Computed values

S substituting for Si at the coincidence interface of tetragonal MoSi2(110) with Si-terminated 3C-SiC(111), substituting for Si 0.7 Å from the interface plane, one solute atom per 0.71 nm², matched at 4:9 surface cells, rotated by 0.1°, SiC strained by -2% and -2.3% by r2SCAN (remark: not checked against measurements; an idealized interface, with no sites tried inside the SiC; the solute relaxes over 1 Å off that site) → energy change on moving the solute from a substitutional site in bulk MoSi2 to the segregation site -1.49 eV
substitutional S on Si sites at the (112)[1-10] symmetric tilt grain boundary of C11b-MoSi2, one solute per 0.82 nm² of GB, occupying the most loosely packed Si site by r2SCAN (remark: not checked against measurements) → energy change on moving the solute from a substitutional site in bulk MoSi2 to the segregation site -0.50 eV
P substituting for Mo at the coincidence interface of tetragonal MoSi2(110) with Ta-terminated WC-type TaN(0001), one solute atom per 0.71 nm², matched at 4:9 surface cells, rotated by 0.1°, TaN strained by 2.8% and 2.5% by RPBE (remark: not checked against measurements; an idealized interface, with no sites tried inside the TaN) → minimum segregation energy over all sites, relative to a substitutional site in bulk MoSi2 (negative if bound) -3.47 eV
Mo occupying Si sites at the coincidence-lattice interface of tetragonal MoSi2(110) against Ti-terminated TiN(111), one antisite atom per 0.71 nm², 4:9 coincidence of surface cells, 0.1° rotation, TiN strained by 0.9% and 0.6% by RPBE (remark: not checked against measurements; an idealized interface, with no sites tried inside the TiN) → minimum segregation energy over all sites, relative to a substitutional site in bulk MoSi2 (negative if bound) -2.15 eV
B substituting for Si at the metastable form of the coincidence interface of tetragonal MoSi2(110) with O-terminated α-quartz SiO2(0001), 1 solute per 1.59 nm², 9:7 surface unit cell match, twist angle 19°, SiO2 strain 4.4% and 4% by r2SCAN (remark: not checked against measurements; an idealized interface, with no sites tried inside the SiO2; the partner has distorted; the clean interface may be only metastable; the host has moments that may be an artifact; the solute relaxes over 1 Å off that site) → minimum segregation energy over all sites, relative to a substitutional site in bulk MoSi2 (negative if bound) -1.21 eV